DFT results

| Crystal | Functional | Energy relative to the P42/mnm structure [meV/atom] |
|---|---|---|
| coloradoite (HgTe) | PET-OMat-S+D3(BJ) (machine-learned potential) | -50.20 |